Calculated properties

A two-dimensional crystal of W2ReMoS6Se2 was studied in PET-OMAD-S (machine-learned potential), where its mixing enthalpy ΔH_mix with respect to WMoS3Se and WReS3Se in the same 2D structure equals -15.35 meV/atom.